Computed values

r²SCAN gives the (101̄0) facet of silica in P3₁21 (α-quartz structure, 17.0 Å slab, a corrugated cut whose sides interlock by 1.15 Å, with O outermost on both sides, reconstructed in a cell of 7.31 × 7.31 Å at 96°, on one of the slab's two faces, for the O atom 1.11 Å below the outermost atom) (remark: the slab may have begun to change phase, so it may depend on the thickness; may depend on the slab's thickness) a Bader effective charge Q of -1.62 e and a closest O-Si contact of 1.656 Å.

r²SCAN predicts that the (001) surface of NiSi in Pnma (MnP-type structure, axes b < a < c, 16.7 Å slab, cut between atomic planes 0.93 Å apart, with Si outermost on both sides, reconstructed in a cell of 5.11 × 6.69 Å, for the Ni atom 0.65 Å below the outermost atom) has a Bader effective charge Q of -0.62 e and a closest Ni-Si contact of 2.212 Å.

r²SCAN predicts that the (110) facet of vanadium carbide in Fm3̄m (16.1 Å slab model cleaved along a stepped path, 4.14 Å by 5.86 Å cell, V atom 1.52 Å deeper than the atom nearest the vacuum) (remark: r2SCAN probably overstates the clean faces' magnetism; the slab has begun to turn into another phase) has a Bader effective charge Q of 1.52 e and a closest V-C contact of 1.938 Å.

r²SCAN predicts that the (011̄2) facet of tungsten carbide in P6̄m2 (WC prototype, 16.1 Å slab, stepped termination, in-plane cell 5.79 × 5.82 Å, on one of the two slab faces, W atom lying 0.74 Å below the outermost atom) (remark: r2SCAN probably overstates the clean faces' magnetism) has a Bader effective charge Q of 1.25 e and a closest W-C contact of 1.979 Å.

r²SCAN gives the (111) facet of indium arsenide in F4̄3m (21.2 Å thick slab, stepped cut, 8.64 × 8.64 Å surface cell, γ = 60°, In atom 1.81 Å below the topmost atom on one of the two faces) (remark: may depend on the slab's thickness) a Bader effective charge Q of 0.85 e and a closest In-As contact of 2.682 Å.

r²SCAN gives the (111) facet of lithium fluoride in Fm3̄m (16.1 Å thick slab, stepped cut, 5.64 × 5.64 Å surface cell, γ = 60°, Li atom 1.09 Å below the topmost atom on one of the two faces) (remark: a lower structure may be missing; may depend on the slab's thickness) a Bader effective charge Q of 0.91 e and a closest Li-F contact of 1.818 Å.

r²SCAN gives the (111) facet of niobium monocarbide in Fm3̄m (15.5 Å thick slab, stepped cut, 6.34 × 6.34 Å surface cell, γ = 60°, Nb atom 1.12 Å below the topmost atom on one of the two faces) (remark: r2SCAN probably overstates the clean faces' magnetism; may depend on the slab's thickness) a Bader effective charge Q of 1.36 e and a closest Nb-C contact of 2.072 Å.